Computed values

Formula & Space group & System & Theory & Remark & Result \\
\hline
HfZr₂AlC₄ & Pmmm & - & r²SCAN & - & DOS within ~0.2 eV of EF 0.385 states/eV per atom \\
IrAl₅ & Pmmm & - & vdW-DF-cx & - & DOS within ~0.2 eV of EF 0.372 states/eV per atom \\
Ca₃AgIn₂ & P4/mmm & - & PBEsol & - & volume per atom 26.3 Å3/atom \\
GaAl₂As₃ & I-4m2 & +2% [001] uniaxial strain, lateral dimensions fixed & HSE06 & - & calculated band-gap energy 2.03 eV \\
In₂Ga₃P₃TeSe₂ & Pmm2 & - & r²SCAN & - & average bond length from Te to its 2 closest atoms 2.721 Å \\
ZrSn₃TeSe₇ & Pm & - & rev-vdW-DF2 & - & DOS within ~0.4 eV of EF 0.410 states/eV per atom \\
LaAuPdGe₂ & I-4m2 & - & PBEsol & - & lowest zone-centre optic mode frequency (negative when imaginary) 37.46 cm-1; phonon-limited basal-plane resistivity at 300 K 28.41 micro-ohm cm; c-axis electron-phonon resistivity at 300 K 12.72 micro-ohm cm; dimensionless electron–phonon coupling λel-ph 0.487; electron MFP at 300 K 7.075 nm \\
AlB₃N₃As & R3m & - & GFN1-xTB (tight binding) & - & elastic constant C33 514.5 GPa; elastic constant C44 46.20 GPa; νH 0.320; polycrystalline P-wave velocity 8.942 km/s; isotropic aggregate VS 4.599 km/s; Debye temperature ΘD from the average sound velocity 733.7 K \\
InAlO₃ & C2/m & - & HSE06+D3(BJ) & - & volume per atom 11.2 Å3/atom \\
B₄P₂AsSb & Amm2 & - & r²SCAN & - & formation energy per atom -0.08 eV per atom \\
Mg2Sc6Fe3Co & I4mm & - & PBEsol & - & formation energy per atom -0.16 eV per atom \\
BiSb₃S₄Te₂ & Cm & - & r2SCAN+D3(BJ) & - & volume per atom 27.5 Å3/atom \\
Ca₄SbTe₂Cl & I4/mmm & - & PET-MAD-S 1.6 (machine-learned potential) & - & elastic constant C44 20.38 GPa; highest Gamma-point phonon wavenumber of the calculated cell 190.5 cm-1; νH 0.210; polycrystalline P-wave velocity 4.233 km/s; isotropic aggregate VS 2.565 km/s; Debye temperature ΘD from the average sound velocity 267.7 K \\
CdScS₂ & R-3m & - & r²SCAN & - & DOS within ~0.2 eV of EF 0.687 states/eV per atom; average Fermi velocity 3.010 10⁵ m/s; direction-averaged ωp 3.277 eV; unscreened plasma energy in the basal plane 2.506 eV; free-carrier plasma energy in the c direction 4.433 eV; direction-averaged resistivity scaling figure of merit (ρ0λ) 16.39 10⁻¹⁶ Ω m² \\
YSc2GaO & P4/mmm & - & AM05 & - & DOS within ~0.2 eV of EF 0.647 states/eV per atom \\
NbRhNi₂ & P4/mmm & - & HSE06 & without LO-TO splitting & highest phonon wavenumber at q = 0 (without LO–TO splitting) 248 cm-1 \\